Q: What does DFT (PBEsol) give for InGa3Al2P6 (space group P-4m2) (-2% biaxial strain in the (110) plane)?
A: The strain perpendicular to the (110) plane is 1.932 %.